Computed values

We ran r²SCAN on Na2PtO3 (Fddd) and found that its electron density-of-states effective mass is 3.1 m₀, its effective conduction band density of states (300 K) is 1.4e+20 cm⁻³, its splitting between the lowest and second-lowest conduction bands is 0.10 eV, its effective mass of a hole (m*h) is 2.4 m₀, its m*_DOS,h is 2.5 m₀ and its Nv at 300 K is 1e+20 cm⁻³.